DFT results

[r2SCAN+rVV10] freestanding HfO₂ membrane with (011) faces and 8 cation layers, derived from the polar oIII polymorph (Pca2_1), 37 Å² surface cell with 1 O chemisorbed on each side in a peroxide configuration, polar along [001] (remark: not checked against measurements; it may have no barrier to the lower form; only metastable): mean bond length in cation plane 1 from the P+ surface = 2.091 Å, mean bond length in cation plane 2 from the P+ surface = 2.159 Å, mean bond length in cation plane 3 from the P+ surface = 2.127 Å, mean bond length in cation plane 4 from the P+ surface = 2.118 Å, mean bond length in cation plane 5 from the P+ surface = 2.113 Å, mean bond length in cation plane 6 from the P+ surface = 2.129 Å
[r2SCAN+rVV10] freestanding (-111)-oriented monoclinic ZrO₂ (P21/c) thin film with a thickness of 5 cation layers, each face with 1 extra O in peroxide form per 44 Å² surface cell (remark: not checked against measurements): mean bond length in cation plane 1 from each surface, averaged over both sides = 2.128 Å, mean bond length in cation plane 2 from each surface, averaged over both sides = 2.144 Å, mean bond length in cation plane 3 from each surface, averaged over both sides = 2.142 Å
[r2SCAN+rVV10] freestanding (010)-oriented monoclinic Hf₀.₅Zr₀.₅O₂ (P21/c) thin film with a thickness of 6 cation layers, alternate-plane Hf/Zr ordering, ε_biaxial = +1.5%, bare surfaces (remark: not checked against measurements): mean bond length in cation plane 1 from each surface, averaged over both sides = 2.098 Å, mean bond length in cation plane 2 from each surface, averaged over both sides = 2.149 Å, mean bond length in cation plane 3 from each surface, averaged over both sides = 2.137 Å
[r2SCAN+rVV10] unsupported (001) slab of rutile TiO₂ (space group P42/mnm) containing 5 cation layers, clean slab (remark: not checked against measurements): mean bond length in cation plane 1 from each surface, averaged over both sides = 1.825 Å, mean bond length in cation plane 2 from each surface, averaged over both sides = 1.952 Å, mean bond length in cation plane 3 from each surface, averaged over both sides = 1.912 Å
[r2SCAN+rVV10] free-standing wz-AlN(0001) (bulk space group P6_3mc, thickness of 2 cation layers), 2×2 lateral supercell (A = 33 Å²), F⁻ anions added on the positive polar face and H⁺ cations on the negative one, 3 per face (remark: not checked against measurements): mean bond length in cation plane 1 from the P+ surface = 1.854 Å, mean bond length in cation plane 2 from the P+ surface = 1.878 Å